Crystal & Symmetry & Theory & Remark & Enthalpy of mixing ΔH$_{mix}$ from the P-31m end members Ag$_3$O and Cu$_3$O [meV/atom] \\
\hline
Cu5AgO2 & Cm & r2SCAN & doubtful: the cell and its end members may not have kept one structure & 18.58 \\